| Compound | System | Theory | Remark | Highest occupied level of the slab's upper half (relative to vacuum) [eV] | Lowest unoccupied level of the slab's upper half (relative to vacuum) [eV] |
|---|---|---|---|---|---|
| Ge(100)-(2×1)-H with H–Ge–Ge–H dimers, after uptake of 18.8 O per nm² | in-plane supercell area: 1.28 nm2 | r2SCAN+rVV10 | a rebuilt layer, which a real surface needn't reach; this method missed its lab check on level shifts | -6.45 | -5.11 |